Calculated properties

Q: What does DFT (LDA) give for orthorhombic InAu₃ (space group Pmm2, orthorhombic) (remark: doubtful: it includes the strain energy of another functional's geometry)?
A: The formation energy is -0.09 eV/atom.

Task: estimate the PET-OMAD-S (machine-learned potential) result for Hf3ZrBi2P2 (space group P3m1).
Answer: formation energy -0.93 eV/atom

Task: estimate the DFT-r2SCAN result for Ag2Ga2TeS3 (space group C2).
Answer: formation energy -0.55 eV/atom

Task: estimate the DFT-r2SCAN result for hexagonal Sn₂Al₃RhSc₃ (space group P6̄2m, hexagonal).
Answer: formation energy -0.78 eV/atom

Task: estimate the PET-MAD-S 1.6 (machine-learned potential) result for tetragonal Cu₂SrP₄ (space group I4/mmm, tetragonal).
Answer: formation energy -0.49 eV/atom

Task: estimate the DFT-r2SCAN result for tetragonal ScSbO₄ (space group I4₁/a, tetragonal).
Answer: formation energy -2.46 eV/atom

Task: estimate the MACE-MPA-0 (machine-learned potential) result for SrAgGe3 (space group I4mm).
Answer: formation energy -0.29 eV/atom

Q: What does DFT-HSE06 give for tetragonal Tl₂Zn (space group I4/mcm, tetragonal)?
A: The formation energy is 0.07 eV/atom.

Task: estimate the PET-MAD-S 1.6 (machine-learned potential) result for KNa2AsS4 (space group I-42m).
Answer: formation energy -0.99 eV/atom

Task: estimate the PET-OMAD-S (machine-learned potential) result for rhombohedral GaYRb₂Br₆ (space group R3̄, rhombohedral).
Answer: formation energy -1.69 eV/atom

Task: estimate the DFT-HSE06 result for Zn4S2SeTe (space group C2/m) (remark: doubtful: it includes the strain energy of another functional's geometry).
Answer: formation energy -0.49 eV/atom

Q: What does SOGGA give for cubic NbAlBa₂O₆ (space group Fm3̄m, cubic)?
A: The formation energy is -3.05 eV/atom.